Simulation summary

Crystal, Space group, Theory, Calculated lowest direct bandgap [eV]
GeO4Sr2, "P21/m, #11", DFT-HSE06, 5.396